{"compound": "α-cristobalite SiO2 (101) with silanol number α_OH = 4.9 nm⁻² (single silanols)", "system": "W atom (in Cl3H2NW; bonded to N and 3 Cl, and to 2 O of the surface) of the adsorbed product of the step O-WCl4* + NH3 → O-WCl3(NH2)* + HCl (earlier: WCl5 binds at O-H and loses Cl as HCl), adsorbate coverage of 0.61 per nm²", "method": "PBEsol ΔSCF on r2SCAN+rVV10 geometries", "remark": "not checked against measurements; the product may have lower forms; about the mean of a spin-split line; less sure for a transition metal in a compound", "ΔE_B(W 4f7/2) relative to W bound to 6 F in WF6(g) [eV]": -5.05}
{"compound": "perovskite GdScO3", "system": "(110) film at 0% biaxial strain, space group P-1", "method": "r2SCAN+rVV10", "remark": "not checked against measurements", "elastic strain energy relative to the stress-free state [meV per formula unit]": 24.2, "mean in-plane stress σ_∥ (tension positive) [GPa]": -0.4}
{"compound": "ordered Hf0.5Zr0.5O2", "space_group": "Pc", "system": "defect pair of a Sr substitutional on Hf and a Sr substitutional on Hf, polar orthorhombic phase, Hf and Zr in alternate (001) planes, charge -1, spin 1/2, about C1 symmetry, nucleus: Hf with 7 O at 2.04 to 2.28 Å, 3.11 Å from the atom with the most spin", "method": "DFT-HSE06", "remark": "this charge is never the stable one; the isotropic part lacks core polarization", "¹⁷⁷Hf HFC principal value A_ii (lowest in magnitude) [MHz]": -4.92, "¹⁷⁷Hf A-tensor eigenvalue of intermediate magnitude [MHz]": -5.05, "¹⁷⁷Hf A-tensor eigenvalue of largest magnitude [MHz]": -5.76}
{"compound": "cleavage of the scandium-nitrogen (Sc-N) bond of the ScN model cluster Sc(OH)F(H2O)-NHSc(OH)2(H2O) by H2O2 in water, the O-O bond of H2O2 remaining whole", "system": "with 3 extra explicit water molecules and 1 M etchant, route where the new group first attaches to the metal", "method": "r2SCAN-D4/SMD//B3LYP-D4", "remark": "this method missed its lab check; the change with temperature is unreliable; the metal has fewer neighbors than in many solids, so may react far more easily than its film; the metal may hold too few waters; ωB97M-V's barriers on metals are below measured ones; forms with a further bridge, which can be much lower, were left out", "lg(k/s⁻¹) per bond from Eyring theory at 80 °C and c(etchant) = 1 mol/L": 6.0}
{"compound": "HfF4(100)", "system": "ligand transfer F* + SiCl3(CH3) → Cl* + SiFCl2(CH3), which hands Cl to a top Hf atom (originally bonded to 6 F), 1.52 nm² surface cell", "method": "r2SCAN+rVV10", "length of the newly formed Cl-Hf bond in the product [Å]": 2.30}
{"compound": "a-In–Ga–Zn–O with cation ratio In:Ga:Zn = 2:1:3", "system": "Ga atom (bonded to 4 O; 2.91 Å from the defect) at an O vacancy holding one H (charge -1; as H on metal; the missing O was bonded to 2 In and 2 Zn; nearest metals In at 1.4 Å, In at 2.3 Å, Zn at 2.4 Å, Zn at 3.1 Å and Zn at 3.1 Å)", "method": "DFT-r2SCAN", "remark": "such values missed their lab check; a learned potential made the glass; it may ionize in a larger cell; metals trap two of the electrons, and in HSE06 such forms are almost never as stable as charge +1", "gallium-71 quadrupolar coupling C_Q [MHz]": 19.5, "η (EFG)": 0.80}
{"compound": "pristine Al(111)", "system": "ordered monolayer of the thiol C11H25NS (R-SH → RS* + ½ H2, R = 11-aminoundecyl), coverage 4.84 molecules nm⁻², 1 per surface cell", "method": "BEEF-vdW on rev-vdW-DF2 geometries", "remark": "this kind of calculation missed its lab check; such changes were mostly too negative; a thicker slab binds a little more weakly", "ΔΦ [eV]": -1.22}
{"compound": "amorphous GeO2", "system": "one Ar atom, at one cell's lowest site, centred 3.38 Å from the nearest atom of the undisturbed glass, closest contact Ar to O 3.39 Å, at rest", "method": "r2SCAN+rVV10", "remark": "a learned potential made the glass", "argon partial charge from Bader analysis [e]": 0.00, "Δr_max of the host atoms [Å]": 0.03, "distortion energy of the glass matrix [eV]": 0.00}